Simulation summary

Formula  Space group  Theory  Lattice constant a [Å]  Lattice constant c [Å]  Density [g/cm³]  Mean distance to the nearest neighbour [Å]  Shortest distance from Mo to its first shell of neighbours [Å]  Longest distance from Mo to its first shell of neighbours [Å]
ordered W₀.₅Mo₀.₅Te₂  P-6m2  rev-vdW-DF2  3.535  14.09  8.607  2.734  2.731  2.731